## Rh3ZnGa2 (P4/mmm)
r²SCAN results
ρ_calc: 10.59 g/cm3
signed distance to the hull of all other phases (positive above): 16 meV/atom
cohesive energy: 4.60 eV per atom
electronic density of states at the Fermi level N(E_F): 0.22 per eV per atom